With PBEsol+DMFT, we obtain for Al2PtTi (space group P4/mmm) a largest lasting moment of a d shell in the paramagnet of 0.181 μB, a largest instantaneous moment of a d shell of 1.629 μB and a mass enhancement of the quasiparticles of 1.137.
Calculations on NiCr4InSe8 (space group F-43m) with PBEsol+DMFT yield a largest lasting moment of a d shell in the paramagnet of 3.249 μB and a largest instantaneous moment of a d shell of 3.464 μB.
With PBEsol+DMFT, we obtain for NiZrAs (space group Cmcm) (-1.6% equibiaxial strain in (001)) a largest lasting moment of a d shell in the paramagnet of 0.073 μB, a largest instantaneous moment of a d shell of 1.041 μB and a mass enhancement of the quasiparticles of 1.102.
With PBEsol+DMFT, we obtain for Pt2Fe2Zr4SbAs3 (space group C2) (-1.5% equibiaxial strain in (100)) a largest lasting moment of a d shell in the paramagnet of 0.000 μB and a largest instantaneous moment of a d shell of 1.668 μB.